DFT results

According to r2SCAN meta-GGA, monoclinic Ce2Tc2Ge2C (C2/m, No. 12) has a mean Bader basin volume V_Bader of Ce of 20.7 Å3, a mean Bader basin volume V_Bader of Tc of 18.5 Å3, a mean Bader basin volume V_Bader of Ge of 21.0 Å3 and a mean Bader basin volume V_Bader of C of 12.7 Å3.
At the r2SCAN meta-GGA level, Mn3Bi2Se2 (C2/m) shows a mean Bader basin volume V_Bader of Mn of 13.7 Å3, a mean Bader basin volume V_Bader of Bi of 33.1 Å3 and a mean Bader basin volume V_Bader of Se of 28.6 Å3.
At the r2SCAN meta-GGA level, tetragonal PdInGa4 (I4/mcm, No. 140) shows a mean Bader basin volume V_Bader of Pd of 18.8 Å3, a mean Bader basin volume V_Bader of In of 20.2 Å3 and a mean Bader basin volume V_Bader of Ga of 18.1 Å3.
According to r2SCAN+rVV10, orthorhombic CsRb2InBi2 (Ibam, No. 72) has a mean Bader basin volume V_Bader of Cs of 44.1 Å3, a mean Bader basin volume V_Bader of Rb of 34.8 Å3, a mean Bader basin volume V_Bader of In of 27.8 Å3 and a mean Bader basin volume V_Bader of Bi of 63.6 Å3.
According to r2SCAN meta-GGA, orthorhombic Y2PtAuAl4 (Amm2, No. 38) has a mean Bader basin volume V_Bader of Y of 15.7 Å3, a mean Bader basin volume V_Bader of Pt of 35.8 Å3, a mean Bader basin volume V_Bader of Au of 34.3 Å3 and a mean Bader basin volume V_Bader of Al of 12.8 Å3.
According to r2SCAN meta-GGA, orthorhombic FeZr6N4 (Cmcm, No. 63) has a mean Bader basin volume V_Bader of Fe of 22.2 Å3, a mean Bader basin volume V_Bader of Zr of 13.4 Å3 and a mean Bader basin volume V_Bader of N of 12.8 Å3.
At the r2SCAN meta-GGA level, rhombohedral SrNi2RhGa4 (R-3m, No. 166) shows a mean Bader basin volume V_Bader of Sr of 20.6 Å3, a mean Bader basin volume V_Bader of Ni of 15.0 Å3, a mean Bader basin volume V_Bader of Rh of 16.1 Å3 and a mean Bader basin volume V_Bader of Ga of 17.6 Å3.
According to r2SCAN meta-GGA, cubic ScNbRuRh (F-43m, No. 216) has a mean Bader basin volume V_Bader of Sc of 9.6 Å3, a mean Bader basin volume V_Bader of Nb of 14.2 Å3, a mean Bader basin volume V_Bader of Ru of 20.5 Å3 and a mean Bader basin volume V_Bader of Rh of 20.0 Å3.
According to r2SCAN meta-GGA, orthorhombic BaFeN3 (Cmcm, No. 63) has a mean Bader basin volume V_Bader of Ba of 24.4 Å3, a mean Bader basin volume V_Bader of Fe of 10.0 Å3 and a mean Bader basin volume V_Bader of N of 13.8 Å3.
According to r2SCAN+U, Li2Mn5O10 (P-1) has a mean Bader basin volume V_Bader of Li of 3.2 Å3, a mean Bader basin volume V_Bader of Mn of 7.3 Å3 and a mean Bader basin volume V_Bader of O of 13.2 Å3.
At the r2SCAN meta-GGA level, monoclinic Fr3TlF6 (P21/c, No. 14) shows a mean Bader basin volume V_Bader of Fr of 41.5 Å3, a mean Bader basin volume V_Bader of Tl of 15.1 Å3 and a mean Bader basin volume V_Bader of F of 18.0 Å3.
At the r2SCAN+rVV10 level, cubic Cs2PaI6 (Fm-3m, No. 225) shows a mean Bader basin volume V_Bader of Cs of 42.5 Å3, a mean Bader basin volume V_Bader of Pa of 22.0 Å3 and a mean Bader basin volume V_Bader of I of 51.9 Å3.